First-principles data

[DFT-PBE] monoclinic LuScSi2O7 (C2, no. 5), neutral hydrogen at an interstitial site (H(i)), simulation box of 33 atoms (remark: doubtful): total spin magnetic moment of the cell = 0.926 μ_B